Crystal	Symmetry	System	Theory	Remark	top zone-centre optical mode [cm⁻¹]
GeAsSe	-	free-standing 2D crystal, uniaxial strain εyy = +2%, y in-plane and ⊥ shortest lattice vector	SevenNet-l3i5 (machine-learned potential)	without LO-TO splitting	272
trigonal CaMg2Sb2	#164	-1% strain applied along the [11-20] axis	PBE	without LO-TO splitting	241